{"formula": "Hf₄S₃Se₅", "sg": "No. 8", "case": "2D form, 1 layer thick", "xc": "PBE+D3(BJ)", "E_vac − E_VBM [eV]": 5.6}